First-principles data

r²SCAN shifted to the HSE06 gap gives Sr6Bi2Al12O27 in R3 an ordinary refractive index at 589 nm of 1.77 and a refractive index for 589 nm light polarised parallel to the c-axis of 1.78.

r²SCAN+rVV10 shifted to the HSE06 gap gives CuS₃I in P1 a n(589 nm) at 19° from c of 2.56, a refractive index at 589 nm in a direction 39° from the b axis of 2.62 and a principal refractive index at 589 nm (19° from a) of 3.09.